Simulation summary

formula; case; theory; remark; defect transition level (0/-1) above EV of GaAs [eV]
As on Ga's site near the interface of HfO2 on GaAs(110); 4.9 Å into the GaAs from interface 2, the lower (110) face of GaAs against HfO2, at a site bonded to 4 As; HISS; "one site in one model; one charge is only metastable; the same calculation in HSE06 missed its lab check"; 1.79